Computed values

Task: estimate the LAK on r²SCAN geometries result for a Zn atom (bonded to 4 O; 3.98 Å from the defect) at interstitial H (charge -1; as H on metal; nearest metals Ga at 1.7 Å, Zn at 1.7 Å, Zn at 2.8 Å, Ga at 3.1 Å and Zn at 3.2 Å) in amorphous InGaZnO4 (remark: such values missed their lab check; a learned potential made the glass; usually not the lowest form at this charge).
Answer: quadrupole coupling C_Q of ⁶⁷Zn -17.6 MHz

Task: estimate the HSE06 on r²SCAN geometries result for a Zn atom (bonded to 4 O; 2.25 Å from the defect) at interstitial H (charge +1; as a hydroxyl; nearest metals Zn at 2.3 Å, Zn at 2.4 Å, Zn at 2.4 Å, Zn at 2.6 Å and Zn at 2.6 Å) in amorphous In-Zn oxide (In:Zn = 1:3) (remark: such values missed their lab check; a learned potential made the glass; the sign means little, as η is near 1).
Answer: quadrupole coupling C_Q of ⁶⁷Zn 19.0 MHz